Simulation summary

r2SCAN predicts that AgAlTe2O8 (space group C2/m) has a hole effective mass m_h* harmonically averaged over directions of 2.924 m_0.